| Compound | Case | Theory | Remark | Hf 4f7/2 core-level shift with respect to the substrate line [eV] |
|---|---|---|---|---|
| amorphous HfO2 with 6.7 OH per nm² | surface Hf atom (bonded to 6 O, and to O of the adsorbate; 3.3 Å below the adsorbate-free surface's top heavy atom) beside intact adsorbed CF3COOH, coverage 0.84 per nm² | PBEsol ΔSCF on r²SCAN+rVV10 geometries | its lab check passed, but had no case like this; one small patch, and a learned potential made the glass; at best metastable, as a reacted form is lower; a bond of the surface opens; less sure for a transition metal in a compound | 0.14 |